First-principles data

| Formula | Space group | Functional | Result |
|---|---|---|---|
| CaSbF5 | P21/c | HSE | theoretical energy band gap 5.78 eV |
| NaLi2PuBi2 | P-3m1 | r2SCAN+rVV10 | centroid of the occupied Bi 6p PDOS (EF = 0) -2.07 eV |
| La3Pt2Sn4 | C2/m | r²SCAN | La 5d partial density of states at the Fermi level per eV per La atom 0.89; La 4f partial density of states at the Fermi level per eV per La atom 0.089; Pt 5d partial density of states at the Fermi level per eV per Pt atom 0.29; Sn 5s partial density of states at the Fermi level per eV per Sn atom 0.035; Sn 5p partial density of states at the Fermi level per eV per Sn atom 0.33 |
| Ce6Mg23Ge | Fm-3m | r²SCAN | real permittivity ε′ at 633 nm -6.9; ε2 at 633 nm 18 |
| CrNi6Zn3 | P2_1/m | r²SCAN | cell volume per atom 11.4 Å3/atom |
| La4NiGa | C2/c | r²SCAN | L* 83; redness (a*) -1; b* 4; CIELAB chroma 4 |
| La2CuS4 | P2_1/m | r²SCAN | ΔHf -1.88 eV per atom |
| KAg2CuSe2 | C2/m | r2SCAN shifted to the HSE06 gap | refractive index at 589 nm for light polarized at 6° to a 2.71; real part of the refractive index for E ∥ b at 589 nm 2.79; refractive index at 589 nm nearly normal to the ab plane 3.00 |
| NbFe | Pm-3m | r²SCAN | cell volume per atom 14.6 Å3/atom |
| Na3PdH5 | P4/mbm | r²SCAN | density-of-states mass of conduction electrons 1.0 m₀; conduction band effective density of states Nc at 300 K 2.6e+19 cm⁻³; CB1–CB2 separation 0.00 eV; valence-band hole effective mass 1.1 m₀; hole density-of-states effective mass 1.2 m₀; effective density of states in the valence band at 300 K 3.1e+19 cm⁻³ |
| Sc4Co2CuGa | R-3m | r²SCAN | ΔHf -0.38 eV per atom |
| CaCuN | C2/c | HSE | theoretical smallest direct band-gap energy Eg,dir 1.51 eV; theoretical SOC-corrected band gap 1.50 eV |